DFT results

crystal, symmetry, case, functional, average volume per atom [Å³ per atom]
CaPtSiGe2, "I4mm, tetragonal", +2.4% equibiaxial strain in (110), PET-OMat-S (machine-learned potential), 19.9
Hg4SiGe3Te4, "P3m1, trigonal", -0.75% equibiaxial strain in (0001), r2SCAN+SOC, 27.4